Computed values

| Compound | Space group | System | Functional | Remark | Result |
|---|---|---|---|---|---|
| RuAl | Pm-3m | K migration by the vacancy mechanism, on Al's site, paired with a vacancy of Al, rich limits set by the pure elements or spontaneous vacancies, ignoring other compounds | r²SCAN | this method missed its lab check; a structure wasn't relaxed in its final electronic state; a lower path may be missing; the vacancy wasn't relaxed in its final electronic state; diffusion in real samples may be far faster | diffusion activation energy at the equilibrium vacancy concentration under Ru-rich conditions 4.15 eV; diffusion activation energy at the equilibrium vacancy concentration under Al-rich conditions 5.57 eV |
| M-phase (P21/c) Hf$_{0.5}$Zr$_{0.5}$O$_2$ (001) film with 6 layers of metal ions and vacuum on both sides | - | Hf and Zr planes in alternation, 2×1 cell, bare slab, 1 Ca substituted for Hf and 1 O vacancy per 53 Å² cell, dopants in the surface cation layer of the pre-doping lower-vacuum-level face | r2SCAN on r2SCAN+rVV10 geometries | the same calculation in r2SCAN+rVV10 missed its lab check | segregation energy per Ca atom from the film center, negative if favored -1.940 eV per Ca |
| a-In–Ga–Zn–O with cation ratio In:Ga:Zn = 2:1:1 | - | O atom (bonded to 3 In and 1 Zn; 2.86 Å from the defect) at an O vacancy with one H 2.9 Å away (charge -1; as H on metal; the missing O was bonded to 2 In, 1 Ga and 1 Zn; the metals nearest to the vacant site are Ga at 1.6 Å, In at 1.9 Å, Zn at 2.3 Å, In at 2.3 Å and Zn at 3.0 Å) | r²SCAN | not checked against measurements; a learned potential made the glass; it may ionize in a larger cell; metals trap two of the electrons, and in HSE06 such forms are almost never as stable as charge +1; without the cell's charged background, about 0.2 eV higher per unit of positive charge; with the core hole its sign may differ | O 1s binding energy shift in the initial-state approximation, relative to the O mean in the pristine film 0.03 eV; initial-state ΔBE(O 1s) vs. the same atom without the defect -0.28 eV |
| alpha-Al2O3 | R-3c | Sn on Al's site, net spin 0 μB at charge +1 and 1 μB at charge 0 | DD-r2SCAN | one charge is never the lowest (negative U); such values missed their lab check | vertical PL energy, conduction band electron captured by the defect at q = +1 0.98 eV; vertical photoionization energy for electron emission from charge state 0 4.91 eV; vertical PL energy, valence band hole captured by the defect at q = 0 5.24 eV; vertical optical ionization energy, hole to the valence band, initial charge state +1 9.17 eV |
| layered hexagonal (held flat) AlN with B on 4.17% of the cation sites and Y on 4.17% of the cation sites | - | stress-free, one quasi-random Al44B2Y2N48 cell | r²SCAN | not checked against measurements | lattice parameter a 3.284 Å; c-axis lattice constant 4.260 Å |
| clean germanium (111) surface with a 2×2 array of adatoms | - | neutral Te atom on Ge's site, surface cell area 1.66 nm² | r2SCAN+rVV10 | this method missed its lab check; includes a rearrangement of the surface | segregation energy from the sixth atomic layer to an adatom site, negative if favourable -2.44 eV; ΔE$_{seg}$ from atomic layer 6 to an adatom-capped site of atomic layer 1 (top layer = 1), negative if favourable -2.03 eV; E$_{seg}$, 6th atomic layer → surface-layer 3-fold site, negative if favorable -2.12 eV; ΔE$_{seg}$ from layer 6 to layer 2, negative when the atom prefers layer 2 -1.23 eV; ΔE$_{seg}$ from layer 6 to layer 3, negative when the atom prefers layer 3 -0.71 eV |
| surface reaction CH$_3$CH$_2$I_ads → C$_2$H$_5$_ads + I_ads on Ir(111) with 7.8 × 10¹⁴ cm⁻² of preadsorbed Cl | - | 1.03 nm² surface supercell | optB88-vdW//rev-vdW-DF2 | the same calculation in rev-vdW-DF2 missed its lab check on clean surfaces' barriers; the barrier may be too high, as the path starts above the reactants' lowest state; the layer rearranges into a higher form than its reference, and a lower one may exist; the search may have missed a lower arrangement of the layer; a lower path, on which other bonds change too, may exist | barrier height from the adsorbed reactant to the transition state 1.69 eV; transition-state energy referenced to the vapour-phase reactant 1.15 eV; change in apparent activation energy relative to the clean surface, both measured from the gas phase 2.06 eV |
| near-interface O vacancy in Al$_2$O$_3$/Al$_{0.25}$Ga$_{0.75}$N(0001) | - | 1.1 Å into the amorphous Al2O3 from interface 1, the Ga face, (0001), of Al0.25Ga0.75N against Al2O3, total charge 0, reaction: the O vacancy + H2 → 2 H on its cations | r2SCAN+rVV10 | one path at one site in one model; the start was held apart, and is no minimum; a doubtful saddle; no saddle lies above both ends; not checked against measurements | ΔE‡ (forward) 0.00 eV |
| the gas-phase ion-pair formation e⁻ + WHEt5 → WHEt4⁺ (rearranged) + C2H5⁻ + e⁻ | - | - | B2GP-PLYP-D3(BJ)//ωB97X-D3(BJ) | not checked against measurements; a ground state's spin is unsure | thermochemical threshold E$_{th}$(0 K) 7.97 eV |
| Si0.5Ge0.5(100)-(2×1), with one H on each dimer atom | - | etch step (*Ge)(*GeH)(*Si)SiH + H2O2(g) → (*GeH)(*Si)SiH(OH) + *Ge(OH) (H2O2 breaking the Si-Ge back bond), at the Si that starts bonded to H at 1.49, Si at 2.36, Ge at 2.40 and Ge at 2.45 Å, whose 2.40 Å bond breaks, 1.22 nm² cell | r2SCAN+rVV10 | one random arrangement of the alloy | interatomic distance between the newly bonded Si and O atoms in the product 1.68 Å; interatomic distance between the newly bonded Ge and O atoms in the product 1.90 Å |
| the gas-phase ligand exchange GaF3 + GeH4 → GaHF2 + GeH3F | - | - | ωB97X-D3(BJ) | - | change in entropy from reactants to products at 298 K and 1 bar 20.0 J/(mol K); change in zero-point energy on reaction 0.8 kJ/mol |
| TiSi$_2$ (titanium disilicide) | Cmcm | P interstitial ($\mathrm{P_{i}}$), ground-state configuration, P substitutes on the Si sublattice and kicks the Si atom out, 2 Si + 6 Ti nearest neighbours, Si atoms displaced from ideal positions | r²SCAN | - | shortest phosphorus-silicon distance 2.36 Å; shortest phosphorus-titanium distance 2.58 Å; d(P–V_Si) with the vacancy at the nearest ideal Si site 0.16 Å |
| cubic gallium arsenide | - | Ga–S defect pair ($\mathrm{Ga_{As}}$–$\mathrm{S_{As}}$), charge 0, spin 1/2, about C1 symmetry, nucleus: Ga with 4 Ga at 2.37 to 2.52 Å, part of the defect and with the most spin | DD-PBE0 on HSE06 geometries | sensitive to the k-mesh; the isotropic part lacks core polarization | ⁶⁹Ga isotropic hyperfine coupling -43.9 MHz; ⁶⁹Ga anisotropic hyperfine parameter b (A∥ = a + 2b) 70.0 MHz |
| Ni$_3$Al (trinickel aluminide) | Pm$\bar{3}$m | randomly located aluminum vacancy defects (V_Al), 23% Al-site defects, equivalent to 5.8 in every 100 lattice sites, spins initialized ferromagnetically | LDA on PBEsol geometries | any ferromagnetism of this host is weak, and may not be real | mean absolute local magnetic moment 0.24 μB; maximum magnitude of the on-site magnetic moment 0.60 μB |
| chromium-doped wurtzite GaN (16.7% of cation sites) | - | relaxed lattice parameters and positions (zero stress), one Ga$_{40}$Cr$_8$N$_{48}$ SQS, no configurational averaging | r2SCAN+rVV10 | - | mean q$_B$(Ga) 1.66 e; mean q$_B$(Cr) 1.57 e; mean q$_B$(N) -1.65 e |
| reaction of Ta(OH)I$_4$ with H$_2$O to form Ta(OH)$_2$I$_3$ and HI in the gas phase | - | - | CCSD(T)//ωB97X-D3(BJ) | the same calculation in ωB97M-V missed its lab check on transition metals' reaction enthalpies | reaction enthalpy ΔH$_r$ (298 K) -20.9 kJ/mol |
| amorphous HfO$_2$ film on amorphous In$_3$GaZn$_2$O$_8$ | - | O atom (bonded to 1 H at 0.99 Å, 1 Zn at 2.13 Å, 1 Hf at 2.20 Å and 1 In at 2.37 Å; bonded to the added H; 0.6 Å into the amorphous In3GaZn2O8 from the interface) at an O vacancy with added H (charge +3; 1.1 Å into the amorphous In3GaZn2O8 from the interface) in a stack | HSE06 ΔSCF | atoms' shifts narrowly missed their lab check; one small model of the interface; includes a wider rearrangement of the stack; atoms move off their sites; the passivant doesn't stay bonded at the defect | O 1s binding energy shift relative to the average inside the defect-free amorphous In$_3$GaZn$_2$O$_8$ 1.98 eV |
| SiO2 on the polar faces of GaN | - | Si atom (bonded to 3 O at 1.57 to 1.67 Å and 1 N at 1.80 Å; 2.1 Å from the defect's centre; 1.1 Å into the amorphous SiO2 from the interface at the N face (000-1) of GaN) at an O vacancy (charge +2; 1.3 Å into the amorphous SiO2 from the interface at the N face (000-1) of GaN) in a stack | HSE06 | one small model of the interface; includes a wider rearrangement of the stack | IAO atomic charge of silicon in the electronic ground state 1.70 e |
| c-silicon | - | pair made of a substitutional Au atom and the vanadium interstitial, total magnetic moment 1 μB for q = +1 and 2 μB for q = 0 | DD-r2SCAN | may be a broken-symmetry spin state; such values missed their lab check | Franck–Condon energy E$_{FC}$ in final charge state +1, from the ground-state geometry of initial charge state 0 0.06 eV; Huang–Rhys factor S for relaxation in charge state +1 from the geometry of charge state 0 3.3; ħΩ (charge +1, +1/0 configuration coordinate) 19 meV; Franck–Condon energy E$_{FC}$ in final charge state 0, from the ground-state geometry of initial charge state +1 0.05 eV; Huang–Rhys factor S for relaxation in charge state 0 from the geometry of charge state +1 2.7; ħΩ (charge 0, +1/0 configuration coordinate) 18 meV |
| Pca2₁ HfO$_2$ with Y on 6.25% and V on 6.25% of the cation sites | - | zero stress, single Hf$_{28}$Y$_2$V$_2$O$_{64}$ SQS, homogeneous polarization switching via Pbcm, O ions crossing the cation planes | r2SCAN+rVV10 | - | mean anion travel with respect to the cation sublattice 0.755 Å; average dynamical charge per anion along the switching path -2.05 e |
| one boron atom on suspended defect-free monolayer 1H-MoS$_2$ | - | - | HSE06-D3(BJ) on r2SCAN+rVV10 geometries | barely checked against measurements | energy required to remove the atom from its most stable site to the free-atom state 2.95 eV |
| clean MgO(100) | - | ordered monolayer of the alcohol C12H26O (R-OH → RO* + H*, R = dodecyl, H* on a surface anion) | BEEF-vdW on rev-vdW-DF2 geometries | this kind of calculation missed its lab check; at one density or more, protons moved, so the layer isn't quite the equation's product | packing density with the lowest energy per molecule among 3.25, 3.79 and 4.55 4.55 molecules/nm² |
| 4-layer GaSe slab stacked AbbA BaaB AbbA BaaB from bottom to top | - | anion positions in capital letters, lowest atomic plane first | HSE06-D3(BJ) on r2SCAN+rVV10 geometries | not checked against measurements | electrostatic potential step Δφ across the slab (vacuum above minus below) 0.0 mV; perpendicular 2D polarization P$_⊥$ (positive from bottom to top) 0.000 pC/m |
| CH3 adsorbed on Al/Cu-terminated η2-CuAl(001) (axes b < c < a) | - | - | detailed balance with unit sticking on r2SCAN+rVV10//rev-vdW-DF2 | the same calculation in rev-vdW-DF2 missed its lab check on binding energies | log10 of the thermal desorption rate constant k$_{des}$ in s⁻¹ at 200 °C -7.8; log10 of the thermal desorption rate constant k$_{des}$ in s⁻¹ at 300 °C -3.7; log10 of the thermal desorption rate constant k$_{des}$ in s⁻¹ at 400 °C -0.9 |
| amorphous In-Ga oxide (In:Ga = 1:5) | - | O atom (bonded to 1 In and 2 Ga at 1.84 to 2.17 Å), defect-free, quenched sample 3 | r²SCAN | such values missed their lab check; a learned potential made the glass | ¹⁷O quadrupole coupling constant (C_Q) 5.54 MHz; quadrupolar asymmetry parameter η$_Q$ 0.33 |
| bilayer of PtSSe (S-Pt-Se from the bottom) on PtSSe (Se-Pt-S from the bottom) in AcB BcA stacking | - | anion positions in capital letters, lowest atomic plane first | rev-vdW-DF2 | not checked against measurements; sensitive to the choice of valence shells | energy relative to AcB CaB stacking 128.44 meV per unit cell; interlayer spacing d (between the facing atomic planes) 3.613 Å |
| a-In–Ga–Zn–O with cation ratio In:Ga:Zn = 2:3:1 | - | O atom (bonded to 1 In and 2 Ga at 1.88 to 2.23 Å), defect-free quenched configuration #8 | r²SCAN | such values missed their lab check; a learned potential made the glass | ¹⁷O quadrupole coupling constant (C_Q) 4.84 MHz; quadrupolar asymmetry parameter η$_Q$ 0.28 |
| hexagonal La2O3 | P-3m1 | N on O's site next to interstitial H, charge -1, spin 1/2, on the O site with 6 La at a mean 2.73 Å, about C3v symmetry, nucleus: La with 6 O at 2.36 to 2.78 Å, 1 H at 2.38 Å and 1 N at 2.83 Å, 2.38 Å from the atom with the most spin, mean of 3 alike | HSE06 | hardly checked against measurements for such a metal; this charge is never the stable one; the orbital term is left out, and may be large; the isotropic part lacks core polarization | isotropic hyperfine constant a$_{iso}$ of ¹³⁹La -17.4 MHz; b(¹³⁹La) (A∥ = a$_{iso}$ + 2b) 4.94 MHz |
| amorphous InGaZnO$_4$ cooled from the melt at 3 K/ps | - | O atom (bonded to 2 In, 1 Ga and 1 Zn; 3.03 Å from the defect) at interstitial H (charge +1; as a hydroxyl; nearest metals Zn at 2.3 Å, Zn at 2.4 Å, Zn at 2.5 Å, Ga at 2.6 Å and In at 2.9 Å) | r²SCAN | not checked against measurements; a learned potential made the glass; includes a lasting rearrangement of the glass; without the cell's charged background, about 0.2 eV higher per unit of positive charge; with the core hole its sign may differ | O 1s binding energy shift in the initial-state approximation, relative to the O mean in the pristine film 0.26 eV; initial-state ΔBE(O 1s) vs. the same atom without the defect -0.16 eV |
| rutile tin dioxide | - | In–In defect pair ($\mathrm{In_{Sn}}$–$\mathrm{In_{Sn}}$), charge 0, spin 1, about Cs symmetry, nucleus: O with 1 Sn at 2.13 Å and 2 In at 2.23 to 2.25 Å, with the most spin | r2SCAN on HSE06 geometries | - | ¹⁷O quadrupolar coupling constant C$_Q$ -11.8 MHz; Voronoi spin population of the atom 0.804 electrons |
| 4-atom tin nucleus on the surface of monolayer MoTe$_2$ | - | lowest-energy geometry found, no chemical reaction with the support | PBEsol | the same calculation in r2SCAN+rVV10 missed its lab check | energy gain per atom on clustering of isolated adatoms (positive if clustering is favorable) 1.44 eV; E_(N−1) + E$_1$ − E$_N$ (adsorbed clusters and isolated adatom) 1.97 eV; splitting energy into 2-atom + 2-atom adsorbed clusters 2.16 eV |
| 4H-silicon carbide | - | As interstitial ($\mathrm{As_{i}}$), 4H, q = +5, without phonon-carrier scattering, isotropic average | r2SCAN + T-matrix and Boltzmann transport | this method missed its lab check on dopants that give free carriers; the defect's scattering is probably a little low; rough, as it's largely extrapolated to long waves | κ$_{ph}$ (T = 300 K, n$_{def}$ = 1 × 10²¹ cm⁻³) 64.2 W m⁻¹ K⁻¹ |